DFT results

crystal & symmetry & system & functional & remark & binding energy of the complex (positive if association is favoured) [eV] \\
\hline
Cu & Fm-3m & Si-B pair (Si on Cu's site and interstitial B), 108-site supercell, 4.05 Å apart, sharing 1 host neighbour, B beside 6 Cu & RPBE on rescaled r2SCAN geometries & not checked against measurements; the lone B has another site of nearly the same energy; may not be converged with the k-mesh & 0.035 \\